We ran DFT-r2SCAN on NaMnInS3 (P21, no. 4) and found that its formation enthalpy is -1.07 eV atom⁻¹.